DFT results

HSE06 gives CuZn$_7$ (Fmmm) (-1.5% equibiaxial strain in (010)) a calculated band-gap energy of 0.0 eV.

GW (G0W0@HSE06) predicts that SiO2 (P6222) has a calculated band-gap energy of 9.3 eV. In experiments on SiO2 (phase not stated), the band gap is 8.8 eV (approximate value).

HSE06 gives WNb$_3$Si$_2$C$_6$ (P3m1) ([11$\bar{2}$0], [0001] shear strain component = +3%) a calculated band-gap energy of 0.0 eV.

LDA gives monoclinic VTe$_2$ ([100], [010] shear strain component = +5.4%) a calculated band-gap energy of 0.0 eV.

HSE06 predicts that AlGaCu$_2$Se$_4$ (Aem2) has a calculated band-gap energy of 0.8 eV. When CuAl0.5Ga0.5Se2 (alloy) is measured, the band gap is 2.21 eV (single crystal, 10 K, from A exciton series, wavelength-modulated reflectivity).

HSE06 predicts that GaHgZr$_2$ (P4/mmm) (using the Zr$_2$HgAl cell parameters) has a calculated band-gap energy of 0.0 eV.

HSE06 gives Al$_2$GaIn$_3$N$_6$ (Pm) (ordered Pm structure with 50% unlike-atom pairs) a calculated band-gap energy of 1.9 eV.

HSE06 predicts that ZnMgPb$_2$Se$_4$ (Pmmm) (using the Pb$_2$CdZnSe$_4$ cell parameters) has a calculated band-gap energy of 0.0 eV.

HSE06 predicts that VLuO$_3$ perovskite (15 GPa) (remark: doubtful) has a calculated band-gap energy of 2.2 eV.

HSE06 gives BiYSr$_2$O$_2$Te$_3$ (Cm) ((001) in-plane biaxial strain of +2.4%, no out-of-plane cell relaxation) a calculated band-gap energy of 2.5 eV.

SCAN+rVV10 predicts that HfCu$_2$Cs$_2$Se$_4$ (P2) (ordered C222 structure with 50% unlike-atom pairs) has a calculated band-gap energy of 1.5 eV.

PBEsol predicts that ZnPd$_5$ (P4/mmm) has a calculated band-gap energy of 0.0 eV.

LAK predicts that SrGa2 (P6/mmm) (+1.5% uniaxial strain along [1-100]) has a calculated band-gap energy of 0.0 eV.

vdW-DF-C09 predicts that CCl$_3$F$_3$Si (C2/m) has a calculated band-gap energy of 6.3 eV.

HSE06 predicts that Al2O3 (Pna21) has a calculated band-gap energy of 7.0 eV. In experiments on Al2O3 (phase not stated), the band gap is 9.0 eV.

LDA gives InIrY (C2/m) a calculated band-gap energy of 0.0 eV.

DD-RSH-CAM gives Ti$_2$Mg$_2$SrO$_7$ (Cm) (ordered Cm structure with 50% unlike-atom pairs) a calculated band-gap energy of 3.8 eV.

PBEsol predicts that Zn$_4$HgCd$_3$Se$_8$ (R3m) (remark: doubtful: the gap is so narrow that the bands may be crossed or inverted) has a calculated band-gap energy of 0.1 eV.

optB86b-vdW predicts that Y2TaCo2 (Immm) (+3% biaxial strain in the (001) plane) has a calculated band-gap energy of 0.0 eV.

HSE06 predicts that Ag$_3$ZnCu$_2$Lu$_6$ (I4mm) has a calculated band-gap energy of 0.0 eV.

PBEsol predicts that SnZrS$_4$ (P$\bar{4}$m2) (uniaxial [001] strain of -3%, laterally clamped) has a calculated band-gap energy of 0.8 eV.

HSE06+D3 predicts that C$_2$H$_6$Zn (P2$_1$/c) has a calculated band-gap energy of 5.6 eV.

HSE06 predicts that PtFe$_2$V$_3$ (P3m1) (using the Mn$_3$Fe$_2$Pt cell parameters) has a calculated band-gap energy of 0.0 eV.

DD-r2SCANH predicts that Zn$_2$CaSrCl$_8$ (I$\bar{4}$) has a calculated band-gap energy of 7.5 eV.